Computed values

Q: What does r2SCAN+SOC give for a (100) slab of Cu2SrSiS4 [I-42m, tetragonal] (15.3 Å thick) (remark: doubtful: it includes the strain energy of another functional's geometry)?
A: The surface energy σ is 0.45 J m-2.